DFT results

Within r²SCAN, BaRh3Ga2 in P6/mmm is found to have a net moment of 0.00 μB per atom.

K2PrSbS4 in Cm was studied in r2SCAN+rVV10 (remark: 4f moments left out), where its net moment equals 0.00 μB per atom.

Cu2MgO4 in Fd-3m, No. 227 was studied in r2SCAN+U, where its net moment equals 0.57 μB per atom.

Within r²SCAN, CsFe4Te4 in Imm2, No. 44 is found to have a net moment of 0.00 μB per atom.

Within optB86b-vdW, Ta2S in P6_3/mmc, No. 194 is found to have a net moment of 0.00 μB per atom.

Tl2PtSe2 in Pbam, No. 55 was studied in r2SCAN+rVV10, where its net moment equals 0.00 μB per atom.

CdIn2SiAs4 in I-42m was studied in r2SCAN+rVV10, where its net moment equals 0.00 μB per atom.

Within r²SCAN, TlBiO2 in C2/c, No. 15 is found to have a net moment of 0.00 μB per atom.

Within r²SCAN, K4In3AlP4 in Pm, No. 6 is found to have a net moment of 0.00 μB per atom.

Within r2SCAN+rVV10, LiPtTe in F-43m, No. 216 is found to have a net moment of 0.00 μB per atom.

Within r2SCAN+U+rVV10, Ba2CuF6 in Cmce (remark: the magnetic order is undecided) is found to have a net moment of 0.11 μB per atom.

Within HSE06, BiCuTe2 in P3m1, No. 156 is found to have a net moment of 0.00 μB per atom.